{"compound": "Zr2VIn", "space_group": "P4/mmm, No. 123", "method": "PET-OMat-S (machine-learned potential)", "lowest zone-center optical phonon frequency (negative if imaginary) [cm^-1]": 116.3}